Simulation summary

With transition-state theory on r2SCAN+rVV10 (no better than guessing on published processes), we obtain for the initial uptake of Mo(C6H6)2 with no inhibitor on bare Mo(110) versus methylated amorphous SiO2 (a model of SiOCH), with 2.8 Si-CH3 and 1.4 OH per nm² (precursor at 10 Pa) (remark: this method missed its lab check on sticking probabilities; first steps on ideal surfaces, not a film's selectivity; one patch of a glass that a learned potential made; the limits are for a further step that takes 1 s or no time; the slab may have a lower form; this approach missed its lab check on selectivity; uptake on Mo(110) may be too high; uptake on SiOCH may be too low) a lower limit of the common logarithm of the Mo(110)-to-SiOCH uptake-rate ratio at 250 °C of 11.3, a lower limit of the common logarithm of the Mo(110)-to-SiOCH uptake-rate ratio at 350 °C of 10.2, an orders of magnitude by which uptake on Mo(110) is faster than on SiOCH at 250 °C, upper limit of 14.2 and an orders of magnitude by which uptake on Mo(110) is faster than on SiOCH at 350 °C, upper limit of 14.8.